Computed values

compound	symmetry	case	method	remark	result
Sc3PTe	No. 11	-	r2SCAN+SOC	-	density of states within about 0.2 eV of the Fermi level 0.782 states/eV per atom
V5Sb4	I4/m	-	r2SCAN+D3(BJ)+SOC	-	density of states within about 0.2 eV of the Fermi level 0.665 states/eV per atom
LaRhAsF	P4/nmm	(100) surface, 12.0 Å film	MS-B86bl	-	density of states within about 0.2 eV of the Fermi level 0.293 states/eV per atom
CoNi	-	(001) thin film, film thickness ca. 8 Å, Miller–Bravais indices {10-11} in the underlying hexagonal lattice	vdW-DF	-	density of states within about 0.2 eV of the Fermi level 1.203 states/eV per atom; spin polarisation near the Fermi level -74.66 %; largest spin moment on one atom 1.720 μB
Co3Si	Pmmn	(100) surface, 5.9 Å film	r2SCAN+rVV10	-	density of states within about 0.2 eV of the Fermi level 0.761 states/eV per atom; spin polarisation near the Fermi level -52.70 %; largest spin moment on one atom 1.692 μB
Ta3Mo2Rh	No. 65	(010) facet, thickness t = 6.7 Å	HSE06	-	density of states within about 0.2 eV of the Fermi level 0.666 states/eV per atom
Sc2Fe3Si	No. 194	(10-10) facet, thickness t = 8.5 Å	r2SCAN	-	density of states within about 0.2 eV of the Fermi level 0.682 states/eV per atom; spin polarisation near the Fermi level -27.08 %; largest spin moment on one atom 2.860 μB
TiFe2Rh	-	(110) thin film, thickness ≈ 8 Å, Co substituted for the outermost Fe	r2SCAN	doubtful	density of states within about 0.2 eV of the Fermi level 0.644 states/eV per atom; spin polarisation near the Fermi level -11.89 %; largest spin moment on one atom 3.075 μB